N_O in low-density a-InGaZnO₄ (5.53 g/cm³), O site originally coordinated by Ga (1.90 Å), two Zn (2.02 and 2.12 Å) and In (2.11 Å) / HSE (remark: a learned potential made the glass; not checked against measurements, and a related check on crystals missed; a single hole may be bound too weakly; one site in one model) / effective U parameter (correlation energy) -0.70 eV